According to the study of adsorption in HSE06 (starting from r2SCAN's structures), a (101̄4)-oriented surface of strontium zirconium phosphide (SrZrP₂) (space group R3̄m) has a HSE06 adsorption energy of CO of -0.63 eV.
At the HSE06 with spin-orbit coupling where it matters, at 300 K level, Al1 As1 Cd1 Se1 (space group R3m) shows a m*_DOS,h (HSE06) of 0.47 m_0.
According to r2SCAN meta-GGA, the C-type Lu₂Si₂O₇ (110) surface has an electron affinity at the semilocal level of 2.07 eV and a depth of the valence band maximum below the vacuum level in semilocal DFT of 7.38 eV.
At the r2SCAN meta-GGA level, platinum lead antimonide (PtPbSb) (space group P2/m) shows a compression modulus of 87 GPa.
At the r2SCAN+rVV10 level, the Ge1 S4 Si1 (110) surface (space group I4̄) shows a surface energy σ of 0.66 J/m^2.
According to r2SCAN+rVV10, a (310)-oriented surface of indium aluminum arsenide (In₃AlAs₄) (space group P4̄3m) (remark: perhaps lowered by a distortion) has a surface energy σ of 0.95 J/m^2.
According to r2SCAN+rVV10, a neutral missing silver atom (VAg) in Ag2 S2 Sn1 Te1 (space group Imm2) has a total magnetic moment difference (cell with one vacancy minus perfect cell) of 0.00 Bohr magnetons.
At the r2SCAN+rVV10 level, the As1 Cs1 Se2 (010) surface (space group P2₁/c) shows a surface energy σ of 0.21 J/m^2.
According to r2SCAN meta-GGA, vanadium rhodium germanide (V₂Rh₅Ge) (space group P4/mmm) has a calculated Eg of 0.00 eV.
According to r2SCAN meta-GGA, yttrium nickel germanide (YNiGe₃) (space group Cmmm) has a compression modulus of 106 GPa.
At the r2SCAN+U level, FeGeO₃ clinopyroxene shows a theoretical density of 5.11 g/cm3 and a decomposition energy (negative if stable) of 8 meV/atom.
According to a calculation of Ce³⁺'s light (r2SCAN+U ΔSCF and a learned potential's force constants), Al1 Br1 Ca2 O3 (space group P4/nmm) (site: Ca2) has a linewidth of each of the two Ce(III) emission sub-bands at room temperature of 154 meV.
According to r2SCAN meta-GGA, a (210)-oriented surface of Co₃Al intermetallic (space group Fm3̄m) has a surface energy σ of 2.47 J/m^2.
At the HSE06 hybrid DFT level, Ag1 Ge1 P1 S1 (space group Pca2₁) shows a calculated min. direct gap of 1.73 eV and a calculated Eg (with SOC) of 1.72 eV.
According to r2SCAN meta-GGA, a (101̄0)-oriented surface of Ti₃MoIr₂ intermetallic (space group P3̄m1) has a surface energy σ of 2.98 J/m^2.
At the r2SCAN meta-GGA level, Nb₆FeAl intermetallic (space group Pm3̄) shows a theoretical density of 7.83 g/cm3, a decomposition energy (negative if stable) of 27 meV/atom, an energy of cohesion of 5.97 eV atom⁻¹ and a N(EF) of 0.76 per eV per atom.
According to r2SCAN meta-GGA, Pd₇Au intermetallic (space group Fm3̄m) has a formation energy per atom of -0.02 eV atom⁻¹.
At the r2SCAN meta-GGA level, Be1 Ge1 Te4 Tl2 (space group I4̄2m) shows a net magnetic moment μ of 0.00 μB/atom.
At the r2SCAN meta-GGA level, gold gallium antimonide (Au₂Ga₂Sb) (space group P6₃/mmc) shows a formation energy per atom of -0.14 eV atom⁻¹.
According to HSE06+MBD-FI (on r2SCAN+rVV10's structures, with its gain from restacking), TiS2 (space group R-3m) (scheme: MBD-FI, parts: layers) has a HSE06 exfoliation energy per unit area with many-body dispersion (MBD-FI) of 18.9 meV Å⁻².
At the band alignment in G0W0 (on r2SCAN's bands) level, the Be1 N4 Si2 Zn1 (010) surface (space group Pc) shows an IP (G0W0) of 7.98 eV and an electron affinity χ of the lowest-energy surface from G_0W_0 of 1.38 eV.
At the r2SCAN meta-GGA level, a (112̄0)-oriented surface of cobalt aluminum silicide (Co₃Al₂Si) (space group P3̄m1) shows a surface energy σ of 2.09 J/m^2.
At the r2SCAN meta-GGA level, the (10-12) surface of Sc4SnN3 (space group P63/mmc) shows a surface energy σ of 1.65 J/m^2.
According to RPBE, a (101)-oriented surface of titanium niobium silicide (Ti₂NbSi) (space group P4₂/n) (slab: large) has a RPBE adsorption energy of O of -3.278 eV.